Computed values

Within SevenNet-0 (machine-learned potential), intermetallic NiPdAg$_4$ in No. 47 is found to have a K$_0$ of 108 GPa.
Within hybrid DFT (HSE06), ordered Mg$_{0.4}$Hg$_{0.4}$Zn$_{0.2}$S in No. 160 is found to have a volume per atom of 23.4 Å^3/atom.
ZrSc$_2$Pt$_3$Pd$_3$In$_3$ in No. 44 was studied in hybrid DFT (HSE06), where its E$_{form}$ equals -1.06 eV per atom.
NaAl2BiO6 in R3 was studied in MACE-MPA-0 (machine-learned potential), where its E$_{form}$ equals -2.15 eV per atom.